| Formula | Space group | Functional | Remark | Formation energy per atom [eV per atom] | experimental value |
|---|---|---|---|---|---|
| ZrReS₂Te₂ | P3m1 | rVV10 | - | -0.54 | - |
| MgBi₂F₁₂ | P1̄ | HSE06+D3(BJ) | - | -2.22 | - |
| AgInTe₂ (silver indium telluride) | P4̄m2 | DFT-HSE06 | doubtful: it includes the strain energy of another functional's geometry | -0.41 | AgInTe2 (I-42d): formation enthalpy = -123 kJ/mol, or -0.3187 eV/atom |
| Be₅Hf | P6/mmm | DFT-HSE06 | - | -0.25 | - |
| MgLa₂SiO₆ | I4/m | r2SCAN+D3(BJ)-ATM | doubtful: it includes the strain energy of another functional's geometry | -3.49 | - |
| MnRh2Sn | I4/mmm | MS0 | - | -0.60 | - |
| Cu2ZnSnSeS3 | Cm | DFT-HSE06 | - | -0.57 | - |
| Sc₃Y₂GaN₆ | P3m1 | DFT (LDA) | doubtful: it includes the strain energy of another functional's geometry | -1.71 | - |
| HgZn₂S₃ | R3m | DFT-r2SCAN | - | -0.68 | - |
| B₅N₄P | Imm2 | DFT-PBEsol | - | -0.83 | - |
| TiWAu | P-3m1 | DFT-r2SCAN | - | -0.06 | - |
| MgZn₈ | I4/mmm | DFT-HSE06 | - | 0.01 | - |
| LuScIn₂N₄ | R3̄m | SCAN+rVV10 | - | -1.07 | - |
| Ru₃Pt | Pm3̄m | DFT-r2SCAN | - | 0.06 | - |
| Sr₃CaRh₆Zn₂ | R3m | SG4 | - | -0.27 | - |
| TaNbAs₂O₁₀ | Amm2 | DFT-PBEsol | - | -1.91 | - |
| NbWMo₂Si₈ | Pmmm | optPBE-vdW | - | -0.31 | - |
| Sr₂HfSnO₆ | C2/m | DFT-PBEsol | - | -2.88 | - |
| CaIn3 | Pm-3m | DFT (LDA) | - | -0.43 | - |
| VTaC | P21/m | r2SCAN+SOC | - | -0.61 | - |
| LuScAl₂O₆ | R3 | r2SCAN+D3(BJ)-ATM | - | -3.58 | - |
| SbAsP₆ | R3 | DFT-PBEsol | - | 0.08 | - |
| MgAg₂SiS₄ | I4̄ | DFT (LDA) | - | -0.74 | - |
| In7PAs6 | R3m | r2SCAN+D3(BJ)-ATM | doubtful: it includes the strain energy of another functional's geometry | -0.37 | - |
| Mg₅CdO₆ | Amm2 | DFT-PBEsol | - | -2.43 | - |
| KNaAsH | P3m1 | DFT-HSE06 | - | -0.38 | - |
| CaIr₂Al₃ | P4/mmm | DFT-PBEsol | - | -0.65 | - |
| ZnSiN₂ (zinc silicon nitride) | P3m1 | PET-MAD-S 1.6 (machine-learned potential) | - | -0.68 | - |
| K2MgGeS4 | I-42m | rev-vdW-DF2 | - | -1.18 | - |
| Zr₂TiSiO₈ | Imm2 | TM | doubtful: it includes the strain energy of another functional's geometry | -3.12 | - |
| Mg₉InAl₂ | P4/mmm | SG4 | - | -0.02 | - |
| Ta₈Si₃C | P3̄m1 | DFT-PBEsol | - | -0.03 | - |